Crystal, Symmetry, Case, Theory, Remark, Result
YPtAu2, I-4m2, "neutral Au vacancy (site 2 of 2), 36-atom cell", HSE06, -, density of states within about 0.4 eV of the Fermi energy 0.283 states/eV per atom
Ni₅Si₂, P2/m, "Pt_Ni (11-fold site), site fraction 1/20", HSE06, -, density of states within about 0.4 eV of the Fermi energy 0.309 states/eV per atom
La2Ag2Al3, C2/m, -, r2SCAN, -, density of states within about 0.4 eV of the Fermi energy 0.592 states/eV per atom
Hf₄TaSSe₉, P1, "neutral V_Hf (site 2 of 4), periodic cell with 30 atoms", LDA, "doubtful: the cell, or its vacuum, may be too small for this result", density of states within about 0.4 eV of the Fermi energy 0.154 states/eV per atom
AlB2-type vanadium diboride, -, "Br_B, site fraction 1/16", WC, -, density of states within about 0.4 eV of the Fermi energy 0.491 states/eV per atom
ordered CaLaAg₄Si₃.₅Ge₀.₅, I4/mmm, dopants close together, r2SCAN, -, density of states within about 0.4 eV of the Fermi energy 0.268 states/eV per atom; energy change ΔE on forming the pair from isolated defects -0.019 eV
CoP2O7, C2, "neutral Co-on-P antisite, 30-atom cell", PBEsol, doubtful: the cell isn't fully relaxed, density of states within about 0.4 eV of the Fermi energy 0.447 states/eV per atom; spin polarisation near the Fermi level -24.97 %; net magnetic moment of the simulation cell (spin only) 0.931 μB; highest spin moment of any atom 0.601 μB
AlB2-type hafnium diboride, -, "Mo_Hf, site fraction 1/8", LDA+SOC, -, density of states within about 0.4 eV of the Fermi energy 0.162 states/eV per atom
Ca₂Rh₄InSb₃, P-4m2, "neutral V_Sb (5-fold site), periodic cell with 30 atoms", BEEF-vdW, -, density of states within about 0.4 eV of the Fermi energy 0.588 states/eV per atom
Ca₉Mg₉Pd₁₆Au₂Si₁₈, Cm, dopants close together, r2SCAN, -, density of states within about 0.4 eV of the Fermi energy 0.390 states/eV per atom
Ba₃Nb₄O₁₂, Im-3m, -, BEEF-vdW, doubtful, density of states within about 0.4 eV of the Fermi energy 0.185 states/eV per atom
Ru₂O₅, C2/m, -, r2SCAN+D3(BJ)-ATM, -, density of states within about 0.4 eV of the Fermi energy 0.447 states/eV per atom
BaSrPbGe, C2, -, r2SCAN+rVV10+SOC, -, density of states within about 0.4 eV of the Fermi energy 0.375 states/eV per atom
sudovikovite (platinum diselenide), -, "Ag_Pt, site fraction 1/9", HSE12s, -, density of states within about 0.4 eV of the Fermi energy 0.144 states/eV per atom
CoCu₂Al₃, P3m1, "neutral Cᵢ, periodic cell with 54 atoms", PBEsol, -, density of states within about 0.4 eV of the Fermi energy 0.471 states/eV per atom; spin polarisation near the Fermi level -10.43 %; net magnetic moment of the simulation cell (spin only) 3.634 μB; highest spin moment of any atom 0.562 μB
CaCu₂Bi₂O₄Se₂, I4/mmm, "neutral Bi_Cu, periodic cell with 33 atoms", r2SCAN, -, density of states within about 0.4 eV of the Fermi energy 0.400 states/eV per atom
Y₃ScTe₈, C2, -, PBEsol, -, density of states within about 0.4 eV of the Fermi energy 0.381 states/eV per atom; mixing enthalpy with respect to Immm ScTe₂ and Immm YTe₂ 7.325 meV/atom
Cu₅Au₃In, Imm2, -, SOGGA, -, density of states within about 0.4 eV of the Fermi energy 0.316 states/eV per atom; mixing enthalpy with respect to I4/mmm Cu₈In and I4/mmm Au₈In -31.37 meV/atom
Ni4AgIn, F-43m, "Au substituting for Ni, 1 in 16", PBEsol, not the ground state; doubtful, density of states within about 0.4 eV of the Fermi energy 1.032 states/eV per atom
TaRu₃B, Pm-3m, "Nb_Ta, site fraction 1/8", r2SCAN, -, density of states within about 0.4 eV of the Fermi energy 0.286 states/eV per atom
TiMo₃S₄Se₄, P3m1, -, HISS, "doubtful: the average over energy may be far from the value at the Fermi level itself, and can even change the other way", density of states within about 0.4 eV of the Fermi energy 0.023 states/eV per atom
ScPtAl, Pnma, -, HSE12s+SOC, -, density of states within about 0.4 eV of the Fermi energy 0.391 states/eV per atom
TiBr₂I, Amm2, "neutral Iᵢ, periodic cell with 32 atoms", rVV10, -, density of states within about 0.4 eV of the Fermi energy 0.698 states/eV per atom
MnIr₄, I4/m, -, WC, not the ground state, density of states within about 0.4 eV of the Fermi energy 1.004 states/eV per atom; spin polarisation near the Fermi level 17.82 %; highest spin moment of any atom 2.701 μB
Sc2Co2Si, C2/m, -, PBEsol, -, density of states within about 0.4 eV of the Fermi energy 0.931 states/eV per atom
SrHfCu₄Al₂, P-6m2, -, HISS, -, density of states within about 0.4 eV of the Fermi energy 0.349 states/eV per atom
Ti2Nb5Mo, I4/mmm, "Ta substituting for Nb (14-fold site), 1 in 20", HSE06, -, density of states within about 0.4 eV of the Fermi energy 1.112 states/eV per atom
tungsten monoboride, C2/c, "Cd_W, site fraction 1/14", LDA, -, density of states within about 0.4 eV of the Fermi energy 0.373 states/eV per atom
In₅Ga₂Sb₇, F222, -, r2SCAN+SOC, -, density of states within about 0.4 eV of the Fermi energy 0.396 states/eV per atom
Sr₃Pd₇Ag₂, C2/m, -, r2SCAN, -, density of states within about 0.4 eV of the Fermi energy 0.368 states/eV per atom
half-Heusler HoPdBi, -, "neutral V_Pd, periodic cell with 24 atoms", HSE06, -, density of states within about 0.4 eV of the Fermi energy 0.592 states/eV per atom; spin polarisation near the Fermi level -69.16 %; net magnetic moment of the simulation cell (spin only) 30.53 μB; highest spin moment of any atom 4.041 μB
Nb5Si3, P63/mcm, -, HSE12s, "doubtful: the average over energy may be far from the value at the Fermi level itself, and can even change the other way", density of states within about 0.4 eV of the Fermi energy 0.538 states/eV per atom